Computed values

amorphous InGaZnO4 generated with a cooling rate of 3 K/ps, Ga atom (bonded to 4 O; 3.08 Å from the defect) at interstitial H (charge -1; as H on metal; nearest metals Zn at 1.8 Å, In at 2.0 Å, Zn at 2.1 Å, Ga at 3.1 Å and Ga at 3.4 Å); LAK on r2SCAN geometries (remark: such values missed their lab check; a learned potential made the glass; usually not the lowest form at this charge; includes a lasting rearrangement of the glass); quadrupole coupling C_Q of ⁷¹Ga -17.6 MHz